Computed values

Formula & Space group & Case & Theory & Result \\
\hline
Hf₄Ru₅Zn & P4/mmm, #123 & - & MACE-MPA-0 (machine-learned potential) & E_f -0.66 eV/atom \\
Pd7Ge & Fm-3m & -1.2% biaxial strain in the (001) plane & DFT (PBEsol) & density of electronic states g(E) within roughly 0.2 eV on either side of the Fermi level 1.277 states/eV per atom; ΔE vs. the undeformed cell 2.218 meV per atom; average in-plane stress (σxx + σyy)/2 (tensile > 0) -1.987 GPa \\
BeCd₃SeTe₃ & Cm, #8 & - & HLE17 & calculated Eg 1.53 eV \\
Ca2NbN3 & C2/c & -3% biaxial strain in the (010) plane & DFT (PBEsol) & volume 14.8 Å^3/atom \\